Calculated properties

- MoCp(CO)2(NO) adsorbed on Mo(321) precovered with 6.6 CO per nm², in-plane cell area 1.67 nm²: rev-vdW-DF2 (remark: this method missed its lab check on clean surfaces) chemisorption or physisorption energy (negative if bound) -4.99 eV
- RuCl2(CO)3 on Si/Ru(0001) at an Si precoverage of 12.6 atoms/nm², in-plane cell area 1.59 nm²: r2SCAN+rVV10//rev-vdW-DF2 (remark: the same calculation in rev-vdW-DF2 missed its lab check on clean surfaces; the surface itself rearranges; an adsorbed state may be short-lived; it may split as it lands; the layer has a lower arrangement that the search missed; the search may have missed a lower arrangement of the layer) chemisorption or physisorption energy (negative if bound) -3.71 eV
- Al(CH3CH(CH2)CH3)3 adsorbed on Al/Sc-terminated Al3Sc(111) precovered with 2.0 acac per nm², 2.03 nm² cell, acac: acetylacetonate: rev-vdW-DF2 (remark: this method missed its lab check on clean surfaces) chemisorption or physisorption energy (negative if bound) -0.95 eV
- GeH4 adsorbed on Si0.5Ge0.5(100), with OH on each dimer's Si and H on its Ge, on alternate sides of the row, coverage 0.82 per nm², intact: r2SCAN+rVV10 (remark: not checked against measurements; one random arrangement of the alloy) E_slab+ads − E_slab − E_ads,free -0.27 eV
- ZnEt2 adsorbed on bare 4H-SiC(11-20), adsorbed without dissociation, 0.93/nm²: RPBE-D3//r2SCAN+rVV10 (remark: the same calculation in r2SCAN+rVV10 missed its lab check; at best metastable, as a reacted form is lower in r2SCAN+rVV10) E_slab+ads − E_slab − E_ads,free -2.45 eV
- H2O2 adsorbed on fluorinated bixbyite Y2O3(111), with 3.1 bridging F per nm², coverage 0.52 per nm², intact: HSE06-D3//r2SCAN+rVV10 (remark: not checked against measurements; at best metastable, as a reacted form is lower in r2SCAN+rVV10) E_slab+ads − E_slab − E_ads,free -1.35 eV
- CH3_ads on rhodium (100): RPBE//rev-vdW-DF2 (remark: the same calculation in rev-vdW-DF2 missed its lab check) chemisorption or physisorption energy (negative if bound) -1.59 eV, E_f (vs. CH4(g), H2(g)) 0.78 eV
- Cl2/r-SnO2(110) (clean), adsorbed without dissociation, 0.78/nm²: RPBE-D3//r2SCAN+rVV10 (remark: not checked against measurements; depends on the slab's thickness; at best metastable, as a reacted form is lower in r2SCAN+rVV10) E_slab+ads − E_slab − E_ads,free -0.62 eV
- acetic acid adsorbed on GaN(0001), with H on three in four of the top Ga atoms, adsorbed without dissociation, 0.95/nm²: r2SCAN+rVV10 (remark: not checked against measurements; the slab has an unscreened polarization field; at best metastable, as a reacted form is lower in r2SCAN+rVV10) E_slab+ads − E_slab − E_ads,free -1.67 eV
- CH3C(CH2)CH3 adsorbed on Al/Ru-terminated RuAl(110): RPBE//rev-vdW-DF2 (remark: the same calculation in rev-vdW-DF2 missed its lab check) chemisorption or physisorption energy (negative if bound) -0.19 eV, E_f (vs. CH4(g), H2(g)) 3.49 eV
- SiMe3Cl adsorbed on Si(111), with one F on each top Si atom, coverage 0.87 per nm², intact: rev-vdW-DF2//r2SCAN+rVV10 (remark: not checked against measurements; an idealized termination) E_slab+ads − E_slab − E_ads,free -0.25 eV
- AsH3 on the bare (10-10) surface of wurtzite ZnO, adsorbed without dissociation, 0.75/nm²: r2SCAN+rVV10 (remark: not checked against measurements) E_slab+ads − E_slab − E_ads,free -0.88 eV
- I(ads) on NbSi2(10-12) (Si termination, F precoverage 7.8 nm⁻²), in-plane cell area 1.53 nm²: RPBE//rev-vdW-DF2 (remark: the same calculation in rev-vdW-DF2 missed its lab check on clean surfaces; the surface itself rearranges; the layer has a lower arrangement that the search missed) chemisorption or physisorption energy (negative if bound) -1.91 eV, adsorption energy relative to that on the clean surface (positive = destabilized) 0.34 eV
- atomic I adsorbed on Ni-terminated δ-Ni2Si(100) (axes b < a < c) precovered with 22.9 Ni per nm², in-plane cell area 1.05 nm²: rev-vdW-DF2 (remark: this method missed its lab check on clean surfaces) chemisorption or physisorption energy (negative if bound) -3.31 eV, adsorption energy relative to that on the clean surface (positive = destabilized) -0.19 eV
- GaEt3 adsorbed on bare In0.5Ga0.5As(110), adsorbed without dissociation, 0.69/nm²: RPBE-D3//r2SCAN+rVV10 (remark: the same calculation in r2SCAN+rVV10 missed its lab check; the alloy is an ordered stand-in) E_slab+ads − E_slab − E_ads,free -1.04 eV
- SiHCl3 on Ni/Si-terminated NiSi(111) in the presence of preadsorbed chlorine (6.9 × 10¹⁴ atoms/cm²), in-plane cell area 1.16 nm²: optB88-vdW//rev-vdW-DF2 (remark: the same calculation in rev-vdW-DF2 missed its lab check on clean surfaces) chemisorption or physisorption energy (negative if bound) -0.52 eV, adsorption energy relative to that on the clean surface (positive = destabilized) -0.02 eV
- (3-dimethylaminopropyl)dimethylindium adsorbed on hydroxylated bixbyite In2O3(111), with 3.4 bridging OH per nm², coverage 0.56 per nm², intact: rev-vdW-DF2//r2SCAN+rVV10 (remark: not checked against measurements; partly dissociated, with a bond stretched by over 18%; electrons probably enter the slab's conduction band, so it's sensitive to the cell and method; a bond of the surface opens) E_slab+ads − E_slab − E_ads,free -1.56 eV
- hexafluorobutadiene adsorbed on chlorinated monoclinic HfO2(-111), with 2.3 terminal Cl and 6.9 bridging Cl per nm², adsorbed without dissociation, 0.76/nm²: r2SCAN+rVV10 (remark: not checked against measurements) E_slab+ads − E_slab − E_ads,free -0.47 eV
- Al(CH3CH(CH2)CH3)2(acac) adsorbed on Al-terminated NiAl(100), acac: acetylacetonate: rev-vdW-DF2 (remark: this method missed its lab check) chemisorption or physisorption energy (negative if bound) -3.43 eV, ΔE_form (ref. Al(s), CH4(g), H2O(g), H2(g)) 5.11 eV
- CH3 adsorbed on Si-terminated tetragonal WSi2(112) precovered with 18.5 W per nm², 1.24 nm² cell: r2SCAN+rVV10//rev-vdW-DF2 (remark: the same calculation in rev-vdW-DF2 missed its lab check on clean surfaces; the layer is metastable) chemisorption or physisorption energy (negative if bound) -3.16 eV, adsorption energy relative to that on the clean surface (positive = destabilized) -0.29 eV
- SiH2Cl2 adsorbed on the CH3O-precovered Si-terminated TaSi2(10-12) surface (7.9 CH3O/nm²), in-plane cell area 1.53 nm²: optB88-vdW//rev-vdW-DF2 (remark: the same calculation in rev-vdW-DF2 missed its lab check on clean surfaces; the surface itself rearranges; the layer rearranges into a lower form than its reference; an adsorbed state may be short-lived; it may split as it lands; the layer has a lower arrangement that the search missed; the search may have missed a lower arrangement of the layer; may include a further rebuilding of the surface) chemisorption or physisorption energy (negative if bound) -0.45 eV
- ZrCl4 on a 2×2 GaAs(100) surface terminated in As dimers, one H per dimer, adsorbed without dissociation, 0.78/nm²: ωB97M-V//r2SCAN+rVV10 (remark: not checked against measurements) E_slab+ads − E_slab − E_ads,free -1.07 eV
- atomic I adsorbed on Co/Si-terminated CoSi(100) precovered with 2.6 acac per nm², 1.56 nm² cell, acac: acetylacetonate: optB88-vdW//rev-vdW-DF2 (remark: the same calculation in rev-vdW-DF2 missed its lab check on clean surfaces; the layer rearranges into a higher form than its reference, and a lower one may exist) chemisorption or physisorption energy (negative if bound) -2.39 eV
- PhNH2 on bare Au(111), adsorbed without dissociation, 0.86/nm²: vdW-DF2 (remark: the same calculation in r2SCAN+rVV10 missed its lab check; the real surface's reconstruction is left out) E_slab+ads − E_slab − E_ads,free -0.76 eV